Simulation summary

Calculations on HfSn₄S₄Se₆ in P3m1 with rSCAN yield an effective mass of electrons of 0.45 m0.